DFT results

Zr2VAg [P4/mmm] was studied in MACE-MPA-0 (machine-learned potential) (remark: without LO-TO splitting), where its highest zone-center phonon equals 177 cm-1.